When Cu_Ga defect near the interface between amorphous Al₂O₃ and the amorphous InGa₃Zn₂O₈ beneath it (layer: amorphous InGa₃Zn₂O₈, distance from interface 1: 0.4 Å, bonded atoms: 4 O) is calculated with DFT-HSE06 (remark: one site in one model; a metastable level), the trap energy E_T − E_V for the 0/-1 transition, with respect to the a-InGa₃Zn₂O₈ valence band is 1.29 eV, the separation between the amorphous InGa₃Zn₂O₈ conduction-band edge and the 0/-1 trap level, E_C − E_t is 1.58 eV, the trap energy E_T − E_V for the 0/-1 transition, with respect to the a-Al₂O₃ valence band is 1.03 eV and the separation between the amorphous Al₂O₃ conduction-band edge and the 0/-1 trap level, E_C − E_t is 4.41 eV. When V_O with added N near the a-HfO₂/a-InGa₃Zn₂O₈ interface (0.1 Å into the a-HfO₂ from interface 2) is calculated with HISS (remark: one site in one model; a metastable level in HSE06; the defect moves or rebonds away from this site; includes a wider rearrangement of the stack; the same calculation in HSE06 missed its lab check), the trap energy E_T − E_V for the +3/+2 transition, with respect to the a-InGa₃Zn₂O₈ valence band is 2.45 eV.